Simulation summary

Formula & Symmetry & Method & Calculated band gap E$_g$ [eV] \\
\hline
Zn$_2$HgSe$_3$ & C2 & r2SCAN+D3(BJ) & 1.06 \\